DFT results

Task: estimate the r2SCAN+rVV10 result for bis(1-dimethylamino-2-propoxo)copper adsorbed on methylated amorphous SiO₂ as a model for SiOCH, with 2.8 Si–CH₃ nm⁻² and 1.4 OH nm⁻² (1.45 nm² cell) (remark: one patch of a glass that a learned potential made; the slab may have a lower form).
Answer: nearest-neighbor distance from the molecule's O to surface H 1.41 angstrom and adsorbate net charge from Bader analysis 0.09 e